| formula | case | theory | remark | result |
|---|---|---|---|---|
| gaseous SiCl3(NH2) | name: aminotrichlorosilane | B2GP-PLYP-D3(BJ)//ωB97X-D3(BJ) | not checked against measurements | vertical ionization energy 10.71 eV; adiabatic ionization energy 10.00 eV; adiabatic electron affinity 0.31 eV; anion vertical detachment energy 2.59 eV |
| dried non-crystalline SiO2 featuring exposed, strained Si sites and free OH groups at an areal density of 1.4 nm⁻² | SiHCl3 adsorbed, 1.45 nm² cell | r2SCAN+rVV10 | not checked against measurements; one patch of a glass that a learned potential made; the slab has a lower form | molecular adsorption energy (negative if bound) -0.57 eV |